Calculated properties

Crystal  Space group  Method  Result
K3Sb4O13B  P-1, triclinic  r²SCAN shifted to the HSE06 gap  refractive index at 589 nm (nearly perpendicular to the ac plane) 1.75; refractive index at 589 nm (at 8° from a) 1.76; refractive index at 589 nm (nearly perpendicular to the ab plane) 1.77
ErLiSe2  R-3m, rhombohedral  r²SCAN shifted to the HSE06 gap  refractive index at 589 nm (across c) 2.65; refractive index at 589 nm (along c) 2.50